Simulation summary

CoNiAlIn [I4/mmm] was studied in revPBE (remark: doubtful: it includes the strain energy of another functional's geometry), where its mixing enthalpy with respect to P4/mmm CoNiIn$_2$ and P4/mmm CoNiAl$_2$ equals 90.50 meV per atom.